Relaxed structures from a DFT study of Al on Si's site next to N on C's site in SiC (F-43m)

They can include metastable forms and reference structures, such as a clean host or a free molecule. Learned potentials proposed many of the starting structures, and made any amorphous part.

A periodic cell (AlC127NSi127), relaxed in HSE06:
256
Lattice="-8.6979 8.6979 8.6979 8.6979 -8.6979 8.6979 8.6979 8.6979 -8.6979" pbc="T T T"
Si 8.697 8.696 -8.698
C 7.61 5.436 -5.436
C 5.435 7.611 -5.436
Si 8.714 4.356 -4.351
Si 6.526 6.523 -4.352
Si 4.349 8.698 -4.349
Si 4.346 13.044 -4.348
C 5.438 5.433 -3.265
C 3.263 7.608 -3.264
C 7.61 7.611 -3.261
C 5.438 9.786 -3.264
C 3.261 11.96 -3.261
C 11.97 3.261 -3.249
C 9.784 5.447 -3.249
Si 4.346 2.176 -2.173
Si 8.697 2.174 -2.173
Si 13.051 2.177 -2.171
Si 2.174 4.348 -2.176
Si 6.523 4.344 -2.181
Si 10.875 4.352 -2.175
Si 4.35 6.522 -2.176
Si 8.699 6.528 -2.171
Si 2.176 8.696 -2.175
Si 6.523 8.698 -2.176
Si 4.35 10.871 -2.176
Si 2.17 13.044 -2.17
C 7.609 1.087 -1.086
C 1.087 3.262 -1.087
C 5.437 3.259 -1.09
C 9.784 3.261 -1.09
C 3.263 5.433 -1.089
C 7.611 5.431 -1.092
C 5.438 7.608 -1.089
C 3.269 9.784 -1.095
C 1.085 11.958 -1.084
C 3.26 14.133 -1.086
Si 4.347 -0.001 0.003
Si 8.697 0 0.002
Si 2.174 2.175 0
Si 6.523 2.175 0.002
Si 10.871 2.175 -0.001
Si 4.35 4.349 -0.001
Si 8.698 4.348 -0.001
Si 0 4.35 0.001
Si 2.177 6.524 -0.003
Si 6.523 6.52 -0.003
Si 0.016 8.7 -0.007
Si 4.349 8.696 -0.002
Si 2.172 10.859 0.002
Si 6.521 10.872 0
Si 4.344 13.044 0.003
Si 2.17 15.217 0.003
C 1.126 9.731 1.048
C 3.261 -1.088 1.087
C 7.61 -1.087 1.088
C 11.954 -1.083 1.087
C 16.307 -1.087 1.086
C 1.087 1.087 1.086
C 5.435 1.088 1.088
C 9.784 1.089 1.087
C 14.131 1.087 1.086
C -1.087 3.262 1.088
C 3.261 3.263 1.087
C 7.611 3.261 1.087
C 11.959 3.262 1.087
C 1.086 5.439 1.088
C 5.439 5.432 1.087
C 9.785 5.436 1.087
C -1.084 7.628 1.104
C 3.272 7.599 1.088
C 7.61 7.609 1.086
C 5.435 9.785 1.087
C 3.258 11.958 1.089
C 1.085 14.131 1.089
Si 4.35 -2.172 2.176
Si 8.697 -2.175 2.176
Si 13.043 -2.17 2.172
Si 2.174 -0.001 2.175
Si 6.524 0.001 2.176
Si 10.87 0.002 2.175
Si 15.22 -0.001 2.173
Si 0 2.173 2.174
Si 4.348 2.175 2.175
Si 8.698 2.175 2.176
Si 13.045 2.174 2.174
Si -2.175 4.347 2.175
Si 6.524 4.348 2.175
Si 10.871 4.349 2.174
Si 2.173 4.35 2.174
Si -0.001 6.522 2.175
Si 4.353 6.521 2.172
Si 8.696 6.523 2.174
Si 2.18 8.7 2.157
Si 6.521 8.698 2.173
Al 0.006 10.879 2.168
Si 4.345 10.873 2.174
Si 2.172 13.045 2.188
Si 0 15.219 2.174
C 3.269 -3.253 3.263
C 7.61 -3.262 3.261
C 1.087 -1.087 3.262
C 5.438 -1.084 3.262
C 9.786 -1.089 3.262
C -1.087 1.087 3.261
C 3.261 1.087 3.261
C 7.611 1.089 3.262
C 11.959 1.088 3.262
C -3.263 3.262 3.262
C 1.086 3.262 3.26
C 5.434 3.263 3.262
C 9.785 3.263 3.262
C -1.089 5.436 3.262
C 3.255 5.442 3.261
C 7.61 5.436 3.262
C -3.26 7.613 3.268
C 1.07 7.628 3.258
C 5.436 7.611 3.261
N -1.149 9.724 3.323
C 3.26 9.785 3.262
C -3.246 11.943 3.258
C 1.126 11.999 3.316
Si 6.523 -2.173 4.349
Si 10.874 -2.178 4.349
Si 0 -0.001 4.349
Si 4.35 0.001 4.349
Si -2.174 2.173 4.348
Si 2.172 2.174 4.348
Si -0.001 4.347 4.349
Si 4.345 4.352 4.349
Si 2.168 6.53 4.349
Si 6.522 6.525 4.348
Si 10.869 6.522 4.35
Si 4.347 8.701 4.346
Si 2.18 10.89 4.347
Si -4.343 13.042 4.349
Si 4.349 -4.347 4.351
Si 2.176 -2.173 4.351
Si 8.699 0 4.35
Si 6.523 2.176 4.35
Si 10.872 2.174 4.351
Si 8.697 4.349 4.351
Si -2.178 6.514 4.352
Si -0.009 8.687 4.36
Si -2.186 10.864 4.36
C 7.61 -5.435 5.438
C 5.438 -3.259 5.439
C 9.785 -3.266 5.432
C 3.263 -1.085 5.439
C 7.61 -1.087 5.436
C 1.088 1.087 5.438
C 5.435 1.088 5.436
C 9.785 1.087 5.436
C -1.088 3.262 5.436
C 3.256 3.262 5.432
C 7.609 3.263 5.436
C -3.264 5.435 5.438
C 1.084 5.439 5.434
C 5.432 5.439 5.434
C 9.785 5.436 5.437
C -5.438 7.609 5.438
C -1.094 7.613 5.434
C 3.257 7.614 5.433
C 7.61 7.614 5.433
C -3.26 9.779 5.434
C 1.07 9.789 5.419
C 5.436 9.786 5.437
C -1.084 11.943 5.419
C -5.435 11.957 5.434
Si 8.696 -6.523 6.524
Si 6.523 -4.346 6.527
Si 4.35 -2.172 6.525
Si 8.699 -2.177 6.519
Si 2.176 0.001 6.527
Si 6.526 0.003 6.524
Si -0.001 2.174 6.524
Si 4.345 2.177 6.519
Si 8.698 2.175 6.526
Si -2.176 4.346 6.525
Si 2.173 4.35 6.522
Si 6.52 4.351 6.523
Si -4.353 6.52 6.527
Si 0 6.522 6.525
Si 4.346 6.526 6.521
Si 8.695 6.526 6.521
Si -2.178 8.695 6.533
Si 2.168 8.698 6.517
Si 6.522 8.699 6.522
C 7.61 -7.611 7.611
C 5.439 -5.436 7.616
C 3.263 -3.259 7.614
C 7.611 -3.256 7.616
C 1.087 -1.083 7.616
C 5.438 -1.084 7.614
C 9.784 -1.099 7.6
C -1.088 1.088 7.611
C 3.266 1.089 7.616
C 7.61 1.087 7.611
C -3.263 3.262 7.611
C 1.087 3.262 7.611
C 5.423 3.261 7.6
C -1.089 5.438 7.609
C 3.258 5.439 7.609
C 7.608 5.445 7.602
C -7.611 7.61 7.611
C -3.264 7.609 7.612
C 1.084 7.613 7.608
C 5.432 7.613 7.608
C -5.436 9.785 7.609
C 3.255 9.786 7.605
Si 6.524 -6.524 8.699
Si 4.35 -4.348 8.699
Si 2.174 -2.173 8.699
Si 6.523 -2.168 8.703
Si -0.001 0.002 8.699
Si 4.355 0 8.703
Si 2.175 2.175 8.699
Si 6.524 2.192 8.691
Si -0.001 4.349 8.698
Si 8.683 4.347 8.7
Si 4.348 4.352 8.695
Si -2.176 6.522 8.701
Si 2.173 6.525 8.697
Si 6.52 6.524 8.696
Si 4.345 8.698 8.695
C 7.555 3.301 9.746
C 5.437 -3.259 9.788
C 3.263 -1.085 9.788
C 1.086 1.089 9.786
C 5.452 1.091 9.802
C -1.088 3.263 9.784
C 3.263 3.261 9.786
C -3.263 5.436 9.785
C 1.087 5.436 9.785
C 5.423 5.447 9.786
Si 4.346 -2.176 10.872
Si 2.171 0 10.873
Si 6.512 -0.011 10.881
Si -0.002 2.175 10.872
Si 4.346 2.174 10.873
Si -2.177 4.349 10.873
Si 2.175 4.348 10.872
Si 6.524 4.356 10.855
C 3.262 -3.26 11.961
C 1.086 -1.087 11.959
C -1.088 1.089 11.958
C 3.26 1.087 11.96
C -3.263 3.262 11.96
C 1.086 3.261 11.958
C 3.266 5.431 11.958
Si -0.002 0.001 13.046
Si 4.339 -0.002 13.049
Si -2.176 2.176 13.047
Si 2.171 2.175 13.047
Si -0.001 4.348 13.045
C 1.086 1.088 14.134
Si 2.171 -0.001 15.223

A periodic cell (AlC127NSi127), relaxed in DD-r2SCAN (15.3% exact exchange):
256
Lattice="-8.6886 8.6886 8.6886 8.6886 -8.6886 8.6886 8.6886 8.6886 -8.6886" pbc="T T T"
Si 8.687 8.687 -8.688
C 7.601 7.602 -7.603
C 7.602 5.43 -5.43
C 5.429 7.603 -5.43
Si 8.705 4.35 -4.347
Si 6.519 6.515 -4.347
Si 4.345 8.688 -4.345
Si 4.342 13.03 -4.343
C 5.433 5.427 -3.261
C 3.26 7.599 -3.26
C 7.602 7.603 -3.258
C 5.432 9.775 -3.261
C 3.257 11.947 -3.257
C 11.957 3.258 -3.246
C 9.773 5.441 -3.246
Si 4.342 2.173 -2.17
Si 8.687 2.171 -2.17
Si 13.037 2.174 -2.169
Si 2.172 4.344 -2.173
Si 6.516 4.339 -2.178
Si 10.863 4.347 -2.172
Si 4.346 6.514 -2.174
Si 8.69 6.521 -2.169
Si 2.174 8.686 -2.173
Si 6.516 8.688 -2.173
Si 4.345 10.859 -2.174
Si 2.168 13.029 -2.167
C 3.259 1.085 -1.087
C 7.601 1.085 -1.085
C 1.086 3.259 -1.086
C 5.432 3.256 -1.088
C 9.773 3.257 -1.088
C 3.26 5.427 -1.088
C 7.603 5.425 -1.091
C 5.432 7.599 -1.088
C 3.266 9.773 -1.094
C 1.084 11.945 -1.083
C 3.256 14.118 -1.085
Si 4.342 -0.001 0.003
Si 8.688 0 0.003
Si 2.171 2.172 0.001
Si 6.516 2.172 0.003
Si 10.859 2.172 -0.001
Si 0 4.345 0.001
Si 4.345 4.344 0
Si 8.688 4.343 -0.001
Si 2.174 6.517 -0.003
Si 6.516 6.513 -0.002
Si 0.017 8.691 -0.006
Si 4.345 8.686 -0.002
Si 2.169 10.847 0.003
Si 6.514 10.86 0
Si 4.339 13.029 0.004
Si 2.168 15.2 0.004
C 1.124 9.721 1.048
C 3.257 -1.087 1.086
C 7.602 -1.086 1.087
C 11.941 -1.082 1.086
C 1.086 1.085 1.086
C 5.429 1.086 1.087
C 9.773 1.087 1.087
C 14.116 1.086 1.085
C -1.086 3.258 1.087
C 3.257 3.259 1.086
C 7.603 3.257 1.087
C 11.946 3.259 1.086
C 1.085 5.433 1.087
C 5.433 5.426 1.086
C 9.774 5.43 1.086
C -1.083 7.619 1.104
C 3.268 7.59 1.087
C 7.602 7.601 1.085
C 5.43 9.774 1.086
C 3.255 11.945 1.088
C 1.084 14.116 1.088
Si 4.345 -2.17 2.175
Si 8.688 -2.173 2.174
Si 13.029 -2.168 2.17
Si 2.171 -0.002 2.173
Si 6.517 0.001 2.174
Si 10.859 0.001 2.173
Si 15.204 -0.001 2.171
Si 0 2.171 2.172
Si 4.343 2.172 2.174
Si 8.689 2.173 2.174
Si 13.031 2.171 2.172
Si -2.173 4.342 2.173
Si 2.17 4.345 2.172
Si 6.517 4.343 2.173
Si 10.86 4.344 2.172
Si -0.001 6.515 2.173
Si 4.348 6.514 2.17
Si 8.687 6.516 2.172
Si 2.177 8.691 2.155
Si 6.514 8.688 2.171
Al 0.006 10.867 2.166
Si 4.341 10.861 2.172
Si 2.169 13.031 2.187
Si 0 15.202 2.172
C 3.266 -3.25 3.26
C 7.602 -3.259 3.258
C 1.086 -1.086 3.259
C 5.432 -1.084 3.259
C 9.776 -1.088 3.259
C -1.086 1.086 3.257
C 3.257 1.086 3.258
C 7.603 1.087 3.259
C 11.946 1.086 3.259
C -3.259 3.258 3.258
C 1.085 3.258 3.257
C 5.428 3.26 3.259
C 9.775 3.259 3.259
C -1.087 5.429 3.259
C 3.252 5.436 3.257
C 7.602 5.43 3.259
C -3.256 7.605 3.265
C 1.068 7.619 3.255
C 5.43 7.602 3.258
N -1.147 9.715 3.318
C 3.257 9.775 3.258
C -3.242 11.93 3.255
C 1.124 11.985 3.312
Si 4.345 -4.342 4.347
Si 2.174 -2.171 4.347
Si 6.516 -2.171 4.345
Si 10.863 -2.176 4.344
Si 0.001 -0.001 4.345
Si 4.345 0.001 4.345
Si 8.689 0 4.346
Si -2.172 2.17 4.343
Si 2.17 2.171 4.343
Si 6.516 2.173 4.346
Si 10.86 2.172 4.346
Si -0.001 4.342 4.345
Si 4.34 4.347 4.344
Si 8.688 4.344 4.346
Si -2.175 6.507 4.347
Si 2.166 6.523 4.344
Si 6.515 6.518 4.344
Si 10.857 6.515 4.346
Si 4.343 8.692 4.341
Si 2.177 10.878 4.342
Si -4.338 13.028 4.344
Si -0.009 8.677 4.356
Si -2.184 10.852 4.356
C 7.602 -5.429 5.432
C 5.432 -3.256 5.434
C 9.774 -3.263 5.427
C 3.26 -1.084 5.434
C 7.602 -1.086 5.43
C 1.087 1.086 5.432
C 5.429 1.086 5.43
C 9.775 1.085 5.431
C -1.087 3.258 5.431
C 3.253 3.259 5.427
C 7.601 3.259 5.431
C -3.26 5.429 5.432
C 1.083 5.433 5.429
C 5.427 5.433 5.428
C 9.774 5.43 5.431
C -5.432 7.601 5.432
C -1.093 7.605 5.428
C 3.254 7.606 5.428
C 7.602 7.605 5.428
C -3.256 9.769 5.428
C 1.068 9.778 5.414
C 5.43 9.775 5.431
C -5.429 11.944 5.429
C -1.083 11.93 5.414
Si 8.687 -6.516 6.517
Si 6.516 -4.342 6.52
Si 4.346 -2.17 6.519
Si 8.69 -2.175 6.512
Si 2.174 0 6.52
Si 6.519 0.003 6.518
Si 0 2.171 6.517
Si 4.341 2.174 6.512
Si 8.689 2.173 6.52
Si -2.174 4.341 6.518
Si 2.171 4.345 6.515
Si 6.513 4.346 6.516
Si -4.348 6.513 6.52
Si 0 6.514 6.519
Si 4.342 6.518 6.515
Si 8.686 6.518 6.515
Si -6.52 8.688 6.518
Si -2.175 8.686 6.526
Si 2.166 8.689 6.51
Si 6.515 8.689 6.515
C 7.602 -7.603 7.603
C 5.433 -5.43 7.607
C 3.26 -3.256 7.606
C 7.603 -3.253 7.608
C 1.086 -1.082 7.607
C 5.433 -1.083 7.606
C 9.773 -1.098 7.592
C -1.087 1.086 7.603
C 3.263 1.087 7.608
C 7.602 1.086 7.603
C -3.259 3.258 7.603
C 1.086 3.259 7.603
C 5.418 3.258 7.592
C -1.088 5.431 7.602
C 3.254 5.432 7.601
C 7.6 5.438 7.595
C -7.603 7.602 7.603
C -3.26 7.601 7.604
C 1.083 7.604 7.601
C 5.427 7.605 7.6
C 3.252 9.776 7.598
Si 6.517 -6.517 8.69
Si 4.345 -4.344 8.689
Si 2.172 -2.171 8.689
Si 6.516 -2.166 8.694
Si -0.001 0.001 8.69
Si 4.35 0 8.694
Si 2.172 2.172 8.69
Si 6.518 2.189 8.683
Si 0 4.344 8.689
Si 4.344 4.347 8.686
Si 8.674 4.342 8.691
Si -2.174 6.515 8.692
Si 2.171 6.518 8.688
Si 6.513 6.517 8.687
Si 4.34 8.689 8.686
C 7.549 3.297 9.736
C 5.432 -3.256 9.777
C 3.26 -1.084 9.777
C 1.085 1.087 9.776
C 5.447 1.09 9.792
C -1.087 3.259 9.774
C 3.26 3.257 9.776
C -3.259 5.43 9.775
C 1.086 5.43 9.775
C 5.418 5.441 9.775
Si 6.518 4.35 10.844
Si 4.342 -2.174 10.86
Si 2.169 0 10.861
Si 6.505 -0.011 10.869
Si -0.002 2.173 10.86
Si 4.342 2.171 10.862
Si -2.174 4.344 10.861
Si 2.172 4.343 10.861
C 3.259 -3.257 11.948
C 1.085 -1.086 11.947
C -1.087 1.087 11.946
C 3.257 1.085 11.948
C -3.259 3.259 11.948
C 1.085 3.257 11.946
C 3.263 5.425 11.946
Si -0.002 0.001 13.032
Si 4.334 -0.003 13.036
Si -2.174 2.173 13.033
Si 2.169 2.172 13.033
Si -0.001 4.343 13.032
C 1.085 1.086 14.119

A periodic cell (AlC127NSi127), relaxed in r2SCAN:
256
Lattice="-8.7133 8.7133 8.7133 8.7133 -8.7133 8.7133 8.7133 8.7133 -8.7133" pbc="T T T"
Si 8.712 8.712 -8.713
C 7.623 7.624 -7.625
C 7.624 5.445 -5.446
C 5.445 7.624 -5.446
Si 8.73 4.362 -4.359
Si 6.538 6.534 -4.36
Si 4.357 8.713 -4.357
Si 4.354 13.067 -4.355
C 11.991 3.267 -3.255
C 5.448 5.442 -3.27
C 9.801 5.457 -3.255
C 3.269 7.621 -3.27
C 7.624 7.624 -3.267
C 5.448 9.802 -3.27
C 3.267 11.981 -3.267
Si 4.354 2.179 -2.176
Si 8.712 2.177 -2.177
Si 13.074 2.18 -2.175
Si 2.178 4.356 -2.179
Si 6.534 4.352 -2.184
Si 10.894 4.359 -2.178
Si 4.358 6.533 -2.18
Si 8.715 6.539 -2.175
Si 2.18 8.711 -2.179
Si 6.535 8.713 -2.179
Si 4.358 10.889 -2.18
Si 2.174 13.067 -2.173
C 3.268 1.088 -1.09
C 7.623 1.088 -1.088
C 1.089 3.268 -1.089
C 5.447 3.265 -1.091
C 9.801 3.267 -1.092
C 3.269 5.443 -1.091
C 7.625 5.44 -1.094
C 5.448 7.621 -1.091
C 3.275 9.801 -1.097
C 1.087 11.979 -1.086
C 3.266 14.158 -1.088
Si 4.354 -0.001 0.003
Si 8.713 0 0.003
Si 2.177 2.178 0.001
Si 6.534 2.178 0.003
Si 10.89 2.178 -0.001
Si 0 4.358 0.001
Si 4.357 4.356 0
Si 8.713 4.355 -0.001
Si 2.181 6.535 -0.003
Si 6.535 6.531 -0.002
Si 0.017 8.716 -0.006
Si 4.357 8.711 -0.002
Si 2.175 10.877 0.003
Si 6.533 10.891 0
Si 4.351 13.067 0.004
Si 2.174 15.244 0.004
C 3.267 -1.09 1.089
C 7.624 -1.089 1.09
C 11.976 -1.085 1.089
C 1.089 1.089 1.089
C 5.445 1.089 1.09
C 9.801 1.09 1.09
C 14.157 1.089 1.088
C -1.089 3.267 1.09
C 3.267 3.268 1.089
C 7.625 3.267 1.09
C 11.98 3.268 1.089
C 1.088 5.448 1.09
C 5.449 5.441 1.089
C 9.802 5.446 1.089
C -1.086 7.641 1.106
C 3.278 7.612 1.09
C 7.623 7.622 1.088
C 1.127 9.749 1.051
C 5.445 9.802 1.089
C 3.264 11.979 1.091
C 1.087 14.156 1.091
Si 4.358 -2.177 2.181
Si 8.713 -2.179 2.18
Si 13.067 -2.174 2.176
Si 2.178 -0.002 2.179
Si 6.536 0.001 2.18
Si 10.89 0.001 2.179
Si 15.248 -0.001 2.177
Si 0 2.177 2.178
Si 4.355 2.179 2.18
Si 8.713 2.179 2.18
Si 13.069 2.177 2.178
Si -2.179 4.354 2.179
Si 2.177 4.358 2.178
Si 6.536 4.355 2.179
Si 10.891 4.356 2.178
Si -0.002 6.533 2.18
Si 4.36 6.532 2.176
Si 8.712 6.534 2.178
Si 2.184 8.716 2.161
Si 6.533 8.713 2.177
Al 0.006 10.898 2.172
Si 4.353 10.892 2.178
Si 2.175 13.068 2.193
Si 0 15.245 2.178
C 3.275 -3.259 3.269
C 7.623 -3.268 3.268
C 1.089 -1.089 3.268
C 5.448 -1.087 3.268
C 9.803 -1.091 3.268
C -1.089 1.089 3.267
C 3.267 1.089 3.268
C 7.625 1.09 3.268
C 11.98 1.089 3.268
C -3.268 3.267 3.268
C 1.088 3.267 3.267
C 5.443 3.269 3.268
C 9.803 3.268 3.268
C -1.091 5.445 3.269
C 7.624 5.446 3.268
C 3.261 5.451 3.267
C -3.266 7.626 3.274
C 1.072 7.641 3.264
C 5.446 7.624 3.267
N -1.149 9.743 3.327
C 3.266 9.803 3.268
C -3.251 11.964 3.264
C 1.127 12.019 3.321
Si 4.357 -4.354 4.359
Si 2.18 -2.177 4.359
Si 6.535 -2.177 4.357
Si 10.894 -2.182 4.357
Si 0.001 -0.001 4.357
Si 4.357 0.001 4.357
Si 8.714 0 4.358
Si -2.178 2.176 4.356
Si 2.176 2.178 4.356
Si 6.534 2.18 4.358
Si 10.891 2.178 4.359
Si -0.001 4.354 4.357
Si 4.352 4.359 4.357
Si 8.712 4.357 4.359
Si -2.182 6.526 4.36
Si 2.173 6.541 4.357
Si 6.534 6.536 4.356
Si 10.888 6.533 4.358
Si -0.008 8.701 4.369
Si 4.355 8.717 4.353
Si -2.191 10.884 4.369
Si 2.184 10.909 4.354
Si -4.351 13.065 4.357
C 7.623 -5.444 5.448
C 5.448 -3.265 5.449
C 9.802 -3.272 5.442
C 3.269 -1.087 5.449
C 7.624 -1.089 5.446
C 1.09 1.089 5.448
C 5.445 1.09 5.446
C 9.803 1.088 5.446
C -1.09 3.267 5.446
C 3.262 3.268 5.442
C 7.623 3.268 5.446
C -3.27 5.444 5.448
C 1.086 5.448 5.444
C 5.442 5.448 5.444
C 9.802 5.446 5.447
C -5.448 7.623 5.448
C -1.096 7.626 5.444
C 3.263 7.627 5.443
C 7.623 7.627 5.443
C -3.266 9.796 5.444
C 1.072 9.806 5.429
C 5.446 9.803 5.446
C -5.444 11.978 5.444
C -1.086 11.964 5.429
Si 8.712 -6.535 6.536
Si 6.535 -4.354 6.539
Si 4.358 -2.176 6.537
Si 8.715 -2.181 6.531
Si 2.18 0 6.539
Si 6.538 0.003 6.536
Si 0 2.177 6.536
Si 4.353 2.18 6.531
Si 8.713 2.179 6.538
Si -2.18 4.354 6.537
Si 2.177 4.357 6.534
Si 6.532 4.359 6.534
Si -4.361 6.532 6.539
Si 0 6.533 6.537
Si 4.354 6.537 6.533
Si 8.711 6.537 6.533
Si -6.538 8.712 6.537
Si -2.182 8.711 6.545
Si 2.173 8.713 6.529
Si 6.534 8.714 6.534
C 7.624 -7.624 7.625
C 5.449 -5.445 7.629
C 3.269 -3.265 7.628
C 7.625 -3.262 7.63
C 1.089 -1.086 7.629
C 5.448 -1.086 7.628
C 9.801 -1.101 7.614
C -1.09 1.089 7.625
C 3.272 1.09 7.63
C 7.624 1.089 7.625
C -3.269 3.267 7.625
C 1.089 3.268 7.625
C 5.433 3.267 7.614
C -1.091 5.447 7.623
C 3.264 5.448 7.622
C 7.622 5.454 7.616
C -7.625 7.624 7.625
C -3.27 7.623 7.626
C 1.086 7.626 7.622
C 5.442 7.627 7.622
C 3.261 9.804 7.619
Si 6.536 -6.536 8.715
Si 4.357 -4.356 8.714
Si 2.178 -2.177 8.714
Si 6.534 -2.172 8.719
Si -0.001 0.001 8.715
Si 4.362 0 8.719
Si 2.179 2.179 8.715
Si 6.537 2.196 8.708
Si 0 4.356 8.714
Si 4.356 4.359 8.711
Si 8.698 4.354 8.716
Si -2.18 6.533 8.716
Si 2.177 6.536 8.713
Si 6.532 6.536 8.711
Si 4.352 8.714 8.711
C 5.447 -3.265 9.805
C 3.269 -1.087 9.805
C 1.088 1.09 9.804
C 5.462 1.093 9.82
C -1.09 3.268 9.802
C 3.27 3.267 9.804
C 7.57 3.306 9.764
C -3.269 5.446 9.803
C 1.089 5.446 9.802
C 5.433 5.457 9.803
Si 4.354 -2.181 10.891
Si 2.175 0 10.892
Si 6.522 -0.012 10.9
Si -0.002 2.179 10.891
Si 4.355 2.177 10.893
Si -2.181 4.357 10.892
Si 2.179 4.355 10.892
Si 6.537 4.362 10.874
C 3.268 -3.267 11.982
C 1.088 -1.089 11.981
C -1.09 1.09 11.98
C 3.266 1.088 11.982
C -3.268 3.268 11.982
C 1.088 3.267 11.98
C 3.272 5.44 11.98
Si -0.002 0.001 13.069
Si 4.347 -0.003 13.073
Si -2.18 2.18 13.07
Si 2.175 2.178 13.07
Si -0.001 4.355 13.069
C 1.088 1.089 14.16
